DFT results

When In₂Al₂N₃P (Pmm2) is calculated with optB88-vdW, the average DOS within approximately ±0.4 eV of the Fermi level is 0.070 states/eV per atom.